DFT results

PBEsol gives the (100) surface of TiPd2Au4 in C2/m (13.5 Å film) a density of electronic states g(E) within roughly 0.2 eV on either side of the Fermi level of 0.581 states/eV per atom. r2SCAN gives the (11-20) surface of In2GeSTe2 in P3m1 (6.2 Å film) an electron affinity of 4.15 eV. rMS-RPBEl predicts that SnCu2Sc2 in No. 65 (remark: doubtful: it includes the strain energy of another functional's geometry) has an enthalpy of formation of -0.47 eV atom⁻¹. rMS-RPBEl gives Rh(Ni) in nickel disilicide (NiSi2) in No. 225 (1 in 8) a substitution energy of -0.57 eV. r2SCAN+rVV10 predicts that the (010) face of MnCaF6 in No. 12 (11.4 Å film) has a net magnetic moment μ of 0.38 Bohr magnetons per atom. HSE06 predicts that the (10-10) face of In3NiPd in No. 164 (7.7 Å film) has a work function φ of 4.31 eV. r2SCAN gives ZnCdHgS3 in Cc an electron band mass of 0.13 mₑ. HSE06 predicts that Na(Ba) in Cu2BaO2 in No. 141 (1 in 6) (remark: doubtful: the run may have ended in a false, metastable or unconverged electronic or spin state) has a calculated largest energy gap near the Fermi level of 2.508 eV. PBEsol gives a (11-20) film of PdAuSnSb (about 8 Å thick, with Pb for the outermost Sn) a density of electronic states g(E) within roughly 0.2 eV on either side of the Fermi level of 0.457 states/eV per atom. HSE06 gives the (11-20) surface of LiVSe2 in R3m (13.4 Å film) a calculated band gap of 0.99 eV. PBEsol gives neutral V(S) (site 5 of 6) in Zn5Cd2S6Se in No. 160 (42-atom cell, from the pure elements) a formation energy of 3.24 eV. PBEsol+DMFT predicts that the (11-20) face of Al2CoTi in No. 166 (5.5 Å film) has a long-time d-shell moment in the paramagnet (maximum over sites) of 0.796 μB, a largest equal-time local magnetic moment of any d shell of 1.803 μB and an effective mass enhancement of 1.849.